DFT results

Within DFT-HSE06, orthorhombic Bi2O5Si (Cmc21, no. 36) is found to have a calculated lowest direct bandgap of 4.02 eV and a calculated band gap with SOC of 3.67 eV.
Ag2CdSiTe4 (Pc) was studied in DFT-HSE06, where its calculated lowest direct bandgap equals 1.56 eV, its calculated band gap with SOC equals 1.30 eV, its calculated density equals 5.66 g/cc and its signed distance to the hull of all other phases (positive above) equals -17 meV atom⁻¹.
Y2Si4CN6 (P21/c) was studied in DFT-HSE06, where its calculated lowest direct bandgap equals 4.38 eV and its calculated band gap with SOC equals 4.35 eV.
OSeSrZn (P63mc, no. 186) was studied in DFT-HSE06, where its calculated lowest direct bandgap equals 3.26 eV.
In4S8Sn (R3m, no. 160) was studied in DFT-HSE06, where its calculated lowest direct bandgap equals 1.36 eV and its calculated band gap with SOC equals 1.32 eV. Measurements on In4S8Sn (Fd-3m) find a band gap of 2.0 eV (approximate). Measurements on In4S8Sn (cubic, Fd-3m) find an optical gap of 2.08 eV (powder, 298 K, diffuse reflectance Tauc plot).
Al3Gd3O12Sc2 (Ia-3d, no. 230) was studied in DFT-HSE06, where its calculated lowest direct bandgap equals 5.89 eV.
Within r2SCAN+rVV10, ordered Mg0.5Hg0.5S (P-4m2, no. 115) is found to have a calculated lowest direct bandgap of 1.51 eV.
AgAlSe4Sn (I-4, no. 82) was studied in HSE06+D3, where its calculated lowest direct bandgap equals 2.16 eV, its calculated band gap with SOC equals 2.04 eV, its calculated density equals 5.27 g/cc and its signed distance to the hull of all other phases (positive above) equals 21 meV atom⁻¹. Experiment gives AgAlSe4Sn (tetragonal) a band gap of 1.85 eV.
Within r2SCANh, Bi2Si3O9 (P63/m) is found to have a calculated lowest direct bandgap of 5.15 eV, a calculated band gap with SOC of 4.84 eV, a calculated density of 5.59 g/cc and a signed distance to the hull of all other phases (positive above) of 2 meV atom⁻¹.
Within DFT-HSE06, Cu2GeHgSeTe3 (Cm, no. 8) is found to have a calculated lowest direct bandgap of 0.39 eV.
Within DFT-HSE06, N3TaTh (Pnma, no. 62) is found to have a calculated lowest direct bandgap of 1.36 eV, a calculated band gap with SOC of 1.36 eV, a calculated density of 11.25 g/cc and a signed distance to the hull of all other phases (positive above) of 276 meV atom⁻¹.
Nd2S3 (Pnma) was studied in HSE06+D3 (remark: 4f levels left out), where its calculated lowest direct bandgap equals 1.16 eV and its calculated band gap with SOC equals 1.14 eV. Experimentally, Nd2S3 (phase not stated) has a band gap of 2.7 eV. Experimentally, Nd2S3 (γ, Th3P4-defect structure, I-43d) has a band gap of 2.5 eV.